Task: estimate the r2SCAN result for titanium at the chromium position (Ti$_{\mathrm{Cr}}$) in AlB2-type CrB$_2$ (on 1 of 8 sublattice sites).
Answer: lattice constant a 2.984 Å, lattice constant c 3.082 Å, mean distance from the doped site to its 12 nearest neighbours 2.329 Å and change in volume per atom 1.182 %

Q: What does r2SCAN give for substitutional sodium (Na$_{\mathrm{Ir}}$) in fcc Ir (space group Fm$\bar{3}$m) (on 1 of 27 sublattice sites)?
A: The lattice constant a is 3.848 Å, the mean distance from the doped site to its 12 nearest neighbours is 2.729 Å and the change in volume per atom is 0.262 %.